Calculated properties

At the r²SCAN-D4/SMD//B3LYP-D4 with 12 explicit outer waters level, the ionization equilibrium [Ru(H2PO4)2(H2O)4]⁺ ⇌ H⁺ + [Ru(H2PO4)2(OH)(H2O)3] in aqueous media (ligand, in any protonation state: phosphate) (remark: the same calculation in ωB97M-V/SMD missed its lab check; the method's mean absolute error on like measurements is 2.6 log units) shows an acid dissociation exponent at 25 °C of 4.7.
According to ωB97M-V/C-PCM//B3LYP-D4 with no outer waters and a literature proton hydration energy, aqueous dissociation ([Zr(C2H5NO2)(OH)2(H2O)4]^2+ = [Zr(C2H4NO2)(OH)2(H2O)3]^+ + H2O + H^+) (ligand, in any protonation state: glycinate) (remark: the same calculation in ωB97M-V/SMD missed its lab check) has an acid dissociation exponent at 25 °C of -4.5.
According to r²SCAN-D4/SMD//B3LYP-D4 with 12 explicit outer waters, the ionization equilibrium [Cr(SO4)(H2O)5]⁺ ⇌ H⁺ + [Cr(SO4)(OH)(H2O)4] in aqueous media (ligand, in any protonation state: sulfate) (remark: the same calculation in ωB97M-V/SMD missed its lab check; the method's mean absolute error on like measurements is 2.6 log units; a structure keeps a stray imaginary mode) has an acid dissociation exponent at 25 °C of 4.5.
At the DLPNO-CCSD(T)/CBS//B3LYP-D4 plus ωB97M-V/SMD solvation with no outer waters and a literature proton hydration energy level, the aqueous equilibrium [Cd(SO4)(H2O)5] ⇌ [Cd(SO4)(OH)(H2O)3]⁻ + H2O + H⁺ (ligand, in any protonation state: sulfate) (remark: the same calculation in ωB97M-V/SMD missed its lab check; the method's mean absolute error on like measurements is 4.4 log units) shows an acid dissociation exponent at 25 °C of 11.5.
According to PBE0-D3(BJ)/SMD//B3LYP-D4 with no outer waters and a literature proton hydration energy, the aqueous equilibrium [Sn(SO4)(H2O)3] ⇌ [Sn(SO4)(OH)(H2O)2]⁻ + H⁺ (ligand, in any protonation state: sulfate) (remark: the same calculation in ωB97M-V/SMD missed its lab check; the method's mean absolute error on like measurements is 4.1 log units) has an acid dissociation exponent at 25 °C of 6.3.
According to ωB97M-V/C-PCM//B3LYP-D4 with no outer waters and a literature proton hydration energy, the dissociation of [Sn(C2H7O7P2)(H2O)4]⁺ into [Sn(C2H6O7P2)(H2O)3], H2O and H⁺ in water (ligand, in any protonation state: 1-hydroxyethane-1,1-diphosphonate) (remark: the same calculation in ωB97M-V/SMD missed its lab check) has an acid dissociation exponent at 25 °C of -7.6.
At the LC-ωPBE-D3(BJ)/SMD//B3LYP-D4 with no outer waters and a literature proton hydration energy level, the aqueous equilibrium [Ag(C2H8N2)(H2O)2]⁺ ⇌ [Ag(C2H8N2)(OH)] + H2O + H⁺ (ligand, in any protonation state: ethylenediamine) (remark: the same calculation in ωB97M-V/SMD missed its lab check; the method's mean absolute error on like measurements is 4.1 log units) shows an acid dissociation exponent at 25 °C of 13.7.
According to ωB97M-V/SMD//B3LYP-D4 with no outer waters and a literature proton hydration energy, [Co(C3H4N2)(H2O)5]³⁺(aq) ⇌ [Co(C3H4N2)(OH)(H2O)4]²⁺(aq) + H⁺(aq) (ligand, in any protonation state: imidazole) (remark: this method missed its lab check; the method's mean absolute error on like measurements is 4.1 log units; a species may have a lower form) has an acid dissociation exponent at 25 °C of -5.4 and a standard reaction free energy ΔG° at 25 °C of -30.6 kJ mol⁻¹.